Calculations on adsorbed atomic Cu on Al/Cu-terminated CuAl(20-1) (C2/m phase) (ideal cut, cell with β = 125°) with r²SCAN + transition-state theory with r²SCAN vibrations (remark: this method missed its lab check on pure metals' adatoms; a lower form of the defect may exist; another, rearranged cut of this plane is lower; this ideal face wouldn't be stable in equilibrium) yield a log10 of the defect's own diffusion coefficient in cm²/s at 300 °C (along [0-10]) of -11.4, a log10 of the surface mass-transport diffusivity δD in cm³/s at 100 °C (along [0-10], stoichiometric crystal) of -27.1, a log10 of the surface mass-transport diffusivity δD in cm³/s at 300 °C (along [0-10], stoichiometric crystal) of -21.1 and a log10 of the surface mass-transport diffusivity δD in cm³/s at 400 °C (along [0-10], stoichiometric crystal) of -19.5.